Formula & Space group & Case & Functional & Remark & Surface energy σ [J/m^2] \\
\hline
V5Mo2 & C2/m & (100) surface, 9.0 Å film & LDA & doubtful: it includes the strain energy of another functional's geometry & 3.28 \\
Ca2MgPd2 & Immm & (010) surface, 11.7 Å film & r2SCAN+rVV10 & doubtful: it includes the strain energy of another functional's geometry & 1.15 \\
In$_8$Al(100) slab & I4/mmm, No. 139 & 15.2 Å film & PET-MAD-S 1.6 (machine-learned potential) & - & 0.41 \\
Ca$_2$PtAs$_2$(001) slab & C2/m, No. 12 & 9.6 Å film & r2SCAN+SOC & doubtful: it includes the strain energy of another functional's geometry & 0.59 \\